Simulation summary

At the HSE06-D3(BJ)//r2SCAN+rVV10 level, the reaction O-Ta(NMe2)4* + N2H4 → O-Ta(NMe2)3(NHNH2)* + HNMe2 (co-reactant's ligand exchange; following O-H* + Ta(NMe2)5 → O-Ta(NMe2)4* + HNMe2; the grafted Ta is bonded to one O of the surface) on (101) surface of α-cristobalite SiO$_2$ with 4.9 Q³ silanols per nm² (1.63 nm² cell) (remark: the saddle covers only a later part of the step) shows a theoretical gap of the thin slab with its surface states (at the transition state) of 4.42 eV.